Calculated properties

C<sub>2</sub>NiO<sub>6</sub>Pb [R-3m] | optB88-vdW (remark: doubtful) | conduction-band effective mass: 1.72 m0
Cu<sub>2</sub>O<sub>2</sub>SSb<sub>2</sub>Se [P4mm] | TASK | conduction-band effective mass: 0.28 m0
N<sub>2</sub>O<sub>2</sub>Pt [R-3m] | r²SCAN+D3(BJ) | conduction-band effective mass: 2.96 m0
AlGaSb<sub>2</sub> [P3m1] | PBEsol (remark: doubtful: the gap is so narrow that the bands may be inverted) | conduction-band effective mass: 0.07 m0